First-principles data

Zr₄N₅ (I4/m) / r2SCAN / calculated density 6.15 g/cm3 / energy above the convex hull of competing phases 56 meV atom⁻¹ / cohesive energy per atom 6.98 eV per atom / Fermi-level density of states 0.19 per eV per atom